Q: What does r2SCAN+rVV10 give for Hf0.5Zr0.5O2 + 9.38 at.% Ga + 9.38 at.% P (cation basis), orthorhombic Pbca, antipolar (stress-free, one quasi-random Hf13Zr13Ga3P3O64 cell)?
A: The effective coordination number of P is 3.9, the mean bond length around P is 1.565 Å, the effective coordination number of O is 2.8 and the mean bond length around O is 2.005 Å.